Computed values

compound & symmetry & system & functional & remark & result \\
\hline
Ni$_{3}$Al & Pm$\bar{3}$m & C$_\text{i}$ diffusion & RPBE on rescaled r2SCAN geometries & not checked against measurements; run without spin, though r2SCAN would give the crystal moments & migration barrier for diffusion in three dimensions (without zero-point energy) 2.68 eV; migration barrier for diffusion in three dimensions (with zero-point energy from r2SCAN) 2.64 eV \\
Pt & Fm$\bar{3}$m & B$_\text{i}$ diffusion & r2SCAN+rVV10 on rescaled r2SCAN geometries & the same calculation in r2SCAN missed its lab check on diffusivities; run without spin, though r2SCAN would give the crystal moments & migration barrier for diffusion in three dimensions (without zero-point energy) 1.25 eV; migration barrier for diffusion in three dimensions (with zero-point energy from r2SCAN) 1.24 eV \\
ZrN & Fm$\bar{3}$m & F$_\text{i}$ diffusion & PBEsol on rescaled r2SCAN geometries & not checked against measurements & migration barrier for diffusion in three dimensions (without zero-point energy) 1.89 eV; migration barrier for diffusion in three dimensions (with zero-point energy from r2SCAN) 1.86 eV \\
Ir & Fm-3m & C migration by the interstitial mechanism & RPBE on rescaled r2SCAN geometries & the same calculation in r2SCAN missed its lab check on diffusivities & migration barrier for diffusion in three dimensions (without zero-point energy) 1.50 eV; migration barrier for diffusion in three dimensions (with zero-point energy from r2SCAN) 1.49 eV \\
TiAl$_{3}$ & I4/mmm & O$_\text{i}$ diffusion & RPBE on rescaled r2SCAN geometries & not checked against measurements & migration barrier for diffusion in three dimensions (without zero-point energy) 0.38 eV; migration barrier for diffusion in three dimensions (with zero-point energy from r2SCAN) 0.37 eV \\
V & Im$\bar{3}$m & O$_\text{i}$ diffusion & r²SCAN & this method missed its lab check on diffusivities; run without spin, though r2SCAN would give the crystal moments & migration barrier for diffusion in three dimensions (without zero-point energy) 1.30 eV; migration barrier for diffusion in three dimensions (with zero-point energy) 1.27 eV \\
Au & Fm$\bar{3}$m & H$_\text{i}$ diffusion & PBEsol on rescaled r2SCAN geometries & the same calculation in r2SCAN missed its lab check on activation energies & migration barrier for diffusion in three dimensions (without zero-point energy) 0.11 eV; migration barrier for diffusion in three dimensions (with zero-point energy from r2SCAN) 0.10 eV \\
TiAl & P4/mmm & P$_\text{i}$ diffusion & r²SCAN & not checked against measurements; run without spin, though r2SCAN would give the crystal moments & migration barrier for diffusion in three dimensions (without zero-point energy) 1.73 eV; migration barrier for diffusion in three dimensions (with zero-point energy) 1.70 eV \\